At the transition-state theory on HSE06-D3(BJ)//r2SCAN+rVV10 level, the reaction N-H* + AlHMe2 → N-AlHMe* + CH4 (AlHMe2 = hydridodimethylaluminium) on a-Si₃N₄ with 4.3 NH₂/nm² and 4.3 NH/nm² (1.16 nm² surface unit cell, gas-phase pressure of 10 Pa) (remark: r2SCAN+rVV10 missed its lab check on sticking probabilities; a higher saddle may lie on the way; its edge-sharing tetrahedra may be unusually reactive; one patch of a glass that a learned potential made; the slab has a lower form; with estimated vibrations) shows a log10 of the net turnover frequency in s⁻¹ at 150 °C, neglecting competing reactions of -0.7, a log10 of the net turnover frequency in s⁻¹ at 250 °C, neglecting competing reactions of 1.9, a log10 of the net turnover frequency in s⁻¹ at 350 °C, neglecting competing reactions of 3.5 and a log10 of the net turnover frequency in s⁻¹ at 450 °C, neglecting competing reactions of 3.5. According to LAK ΔSCF on r2SCAN geometries, a Zn atom (neighbours O at 1.90, 1.94, 2.02, 2.30 and 2.39 Å; nearest metal In at 2.80 Å; 2.41 Å from the defect) at an O vacancy (charge +2; the missing O was bonded to 1 In, 1 Ga and 1 Zn; nearest metals In at 2.4 Å, Zn at 2.4 Å, Ga at 3.2 Å, Ga at 3.3 Å and In at 3.4 Å) in amorphous oxide with a metal composition of In:Ga:Zn = 1:3:2 (remark: not checked against measurements; a learned potential made the glass; includes a lasting rearrangement of the glass; without the cell's charged background, about 0.2 eV higher per unit of positive charge) has a Zn 2p BE shift vs. mean Zn BE of the defect-free film of 0.39 eV. According to a collision-limit estimate on r2SCAN-D4//PBE0-D3(BJ), the gas-phase reaction GeHI3 → GeI3 + H (remark: not checked against measurements) has a log10 of the upper limit to the high-pressure-limit rate constant (s⁻¹) at 200 °C of -13.4, a log10 of the upper limit to the high-pressure-limit rate constant (s⁻¹) at 300 °C of -8.1 and a log10 of the upper limit to the high-pressure-limit rate constant (s⁻¹) at 400 °C of -4.4. At the harmonic transition-state theory on RPBE//rev-vdW-DF2 level, CH₂N* dissociation to CH₂* + N* on Si-terminated PtSi(011) (cell axes ordered b < a < c) (remark: the surface itself rearranges; a much lower path may exist) shows a log10(kf/s⁻¹) at 200 °C of -13.2, a log10(kf/s⁻¹) at 300 °C of -8.7 and a log10(kf/s⁻¹) at 400 °C of -5.6.